DFT results

Calculations on Cu₃InSb₂ in I4/mmm with TM yield a density of states N(E) averaged over approximately EF ± 0.2 eV of 0.385 states/eV per atom.
With PET-OMat-S (machine-learned potential), we obtain for wurtzite CdSe in P6₃mc ((10-10) in-plane biaxial strain of +2%, no out-of-plane cell relaxation) an elastic strain energy of 7.104 meV per atom and an average in-plane stress (σxx + σyy)/2 (tensile > 0) of 1.802 GPa.
Calculations on bcc Mo (+3% strain along [001], no Poisson relaxation) with HSE12s yield a computed band gap of 0.00 eV. Experiment gives unstrained Mo (Im-3m) a band gap of 0 eV (a metal, no gap).
Calculations on Li4Ge4AsP3 in R3m with HSE06 yield an elastic-constant Debye temperature TD of 333.3 K.
With HSE06+D3(BJ), we obtain for ordered Bi₂Te₂.₂₅S₀.₇₅ in Pm a heat of formation of -0.26 eV/atom.
With PET-OMAD-S (machine-learned potential), we obtain for Sr₂AuSb in I4/mmm a V/N of 29.1 Å³/atom.
Calculations on ZrNb2Si2C5 in P3m1 with LDA (VWN) yield a density of states N(E) averaged over approximately EF ± 0.2 eV of 0.344 states/eV per atom.
With PET-OMat-S (machine-learned potential), we obtain for Ba4CdTe5 in I4/mmm (remark: without LO-TO splitting) a highest Γ-point phonon frequency of 149 cm⁻¹.
With r²SCAN+SOC, we obtain for CsKNaAu₃Bi₂ in R3m a heat of formation of -0.39 eV/atom.
With PET-OMat-S (machine-learned potential), we obtain for Mg₂CdZn₂S₅ in R3m a heat of formation of -1.01 eV/atom.
Calculations on Pt₅In in P-62m (-0.8% biaxial strain parallel to (0001)) with HSE06 yield a density of states N(E) averaged over approximately EF ± 0.2 eV of 0.716 states/eV per atom, an elastic strain energy of 1.897 meV per atom and an average in-plane stress (σxx + σyy)/2 (tensile > 0) of -2.921 GPa.
Calculations on CaYCuSi in F-43m with HSEsol yield a V/N of 21.1 Å³/atom.